## reaction CF* → C* + F* on Ru(0001) precovered with 3.9 CN per nm², surface cell area 1.02 nm²
optB88-vdW//rev-vdW-DF2 results
remark: the same calculation in rev-vdW-DF2 missed its lab check on clean surfaces' barriers
intrinsic activation energy of the surface step, from the adsorbed reactant: 1.15 eV
E<sub>a</sub>,rev (from separately adsorbed products): 1.08 eV
transition-state energy relative to that on the clean surface, both referenced to the gas phase: 0.48 eV